Computed values

At the vdW-DF-cx level, MoTe₂ [P6̄m2, hexagonal] (at 2 GPa) shows a directional harmonic mean hole mass ⟨1/m_h*⟩⁻¹ of 1.865 mₑ.

At the r²SCAN level, HfNa₂Cs₂Se₄ [C222, orthorhombic] (on the lattice of Cs2Ag2HfSe4) shows a directional harmonic mean hole mass ⟨1/m_h*⟩⁻¹ of 1.286 mₑ.

At the MN15-L level, PbHgBeSe₄ [I4̄, tetragonal] shows a directional harmonic mean hole mass ⟨1/m_h*⟩⁻¹ of 0.199 mₑ.

At the LDA level, NaRb₂NF₆ [Fm3̄m, cubic] shows a directional harmonic mean hole mass ⟨1/m_h*⟩⁻¹ of 6.189 mₑ.